Calculated properties

HgZnSTe (I212121) | LDA | formation energy from the elements: -0.41 eV/atom
Ti2AlC (R-3m) | r2SCAN+SOC | V/N: 13.9 Å³/atom
NbVW (P4/nmm) | MACE-MPA-0 (machine-learned potential) | bulk modulus B0: 235 GPa
Nb2Mn3Sn (R-3m) | MACE-MPA-0 (machine-learned potential) | bulk modulus B0: 143 GPa
Ce3Tl3Se2STe3 (Cm) | PBEsol | ρ: 7.031 g/cm³ | average nearest-neighbour interatomic distance: 3.033 Å | lattice parameter a: 7.516 Å | b-axis lattice constant: 13.02 Å | unit cell dimension c: 8.151 Å | cell angle beta (conventional cell): 107.9 deg
Cs2AlBr5 (P4/mmm) | HSE06 | formation energy from the elements: -1.66 eV/atom
BaAgSn (C2) | r²SCAN | electronic density of states near the Fermi level (within about 0.4 eV): 0.328 states/eV per atom
BaLaNi2Bi2 (P-3m1) | HSE06 | formation energy from the elements: -0.68 eV/atom